First-principles data

## Cu4InMg in F-43m, (110) surface
PBEsol results
surface energy γ: 1.47 J m⁻²

## CrGa2 in P4/mmm, (100) surface
r²SCAN results
surface energy γ: 0.97 J m⁻²

## glaserite-type NaO8Rb3Ru2, (11-20) surface
r²SCAN results
surface energy γ: 0.29 J m⁻²

## Sc4Sn3 in I-43d, (100) surface
PBEsol results
surface energy γ: 1.26 J m⁻²

## ReTiW2 in Immm, (103) surface
PBEsol results
surface energy γ: 3.65 J m⁻²

## Si2WZr2 in P4/mbm, (201) surface
r²SCAN results
surface energy γ: 2.24 J m⁻²

## BiIn2Sn in P4mm, (103) surface
RPBE results
surface energy γ: 0.20 J m⁻²

## Ga2I6Zr in R-3, (01-12) surface
r2SCAN+D4 results
surface energy γ: 0.15 J m⁻²

## Ca2Ga3 in Fdd2, (100) surface
r²SCAN results
surface energy γ: 0.85 J m⁻²

## BiPt2Sb in P-6m2, (10-10) surface
r2SCAN+rVV10 results
surface energy γ: 0.86 J m⁻²

## Sb3Y4 in I-43d, (211) surface
r²SCAN results
surface energy γ: 1.02 J m⁻²

## La6O12W in R-3, (0001) surface
r2SCAN+rVV10 results
surface energy γ: 0.87 J m⁻²

## Ga3AlN4 in Pmn21, (120) surface
r²SCAN results
surface energy γ: 2.05 J m⁻²

## Fe4Ni5 in I4/mmm, (100) surface
r²SCAN results
surface energy γ: 2.47 J m⁻²

## BaS3 in P-421m, (111) surface
r2SCAN+rVV10 results
surface energy γ: 0.54 J m⁻²

## Ba2Bi3Ca2 in C2/m, (111) surface
r2SCAN+rVV10 results
surface energy γ: 0.54 J m⁻²

## HfOs2Sc in Fm-3m, (100) surface
r²SCAN results
surface energy γ: 2.88 J m⁻²

## Co4Fe in I4/m, (100) surface
r²SCAN results
surface energy γ: 2.76 J m⁻²

## Ga24Nb7Ti in P4/mmm, (100) surface
r²SCAN results
surface energy γ: 1.63 J m⁻²

## Bi2O6Sr in P-31m, (10-12) surface
r2SCAN+rVV10 results
surface energy γ: 1.19 J m⁻²

## Ga3Os in P4_2/mnm, (111) surface
r2SCAN+rVV10 results
surface energy γ: 1.64 J m⁻²

## AlHf2Si2 in Immm, (112) surface
r²SCAN results
surface energy γ: 1.51 J m⁻²

## AlInN2 in Pna2_1, (010) surface
r²SCAN results
surface energy γ: 1.95 J m⁻²

## AgAl47Sc16 in I4/mmm, (101) surface
r²SCAN results
surface energy γ: 1.39 J m⁻²

## HgMgS2 in P-4m2, (001) surface
r²SCAN results
remark: may be polar
surface energy γ: 1.57 J m⁻²

## B2Ta2W in P4/mbm, (100) surface
r²SCAN results
surface energy γ: 3.93 J m⁻²

## SiTa2 in I4/mcm, (001) surface
r²SCAN results
surface energy γ: 2.81 J m⁻²

## HfPtZn2 in Cmcm, (110) surface
r²SCAN results
surface energy γ: 1.53 J m⁻²

## Cd16HgMg7S24 in Pm, (11-1) surface
r²SCAN results
surface energy γ: 0.47 J m⁻²

## Be8Cd7PbGe16P32 in I-4, (110) surface
r²SCAN results
surface energy γ: 0.73 J m⁻²

## Br2Cl2Si in C2/c, (31-2) surface
r2SCAN+rVV10 results
surface energy γ: 0.10 J m⁻²

## Lu3O12Sb5 in I-43m, (211) surface
r²SCAN results
remark: may be polar
surface energy γ: 0.93 J m⁻²